LAK on r2SCAN geometries predicts that an O atom (bonded to 2 In and 1 Zn; 3.28 Å from the defect) at an O vacancy holding one H (charge -1; as H on metal; the missing O was bonded to 1 In, 1 Ga and 2 Zn; nearest metals Ga at 1.7 Å, Zn at 1.9 Å, In at 2.4 Å, Zn at 2.5 Å and Ga at 3.5 Å) in a-InGaZnO₄ obtained at a quenching rate of 3 K ps⁻¹ (remark: such values missed their lab check; a learned potential made the glass; it may ionize in a larger cell; metals trap two of the electrons, and in HSE06 such forms are almost never as stable as charge +1) has a nuclear quadrupole coupling constant C_Q of ¹⁷O of 5.17 MHz.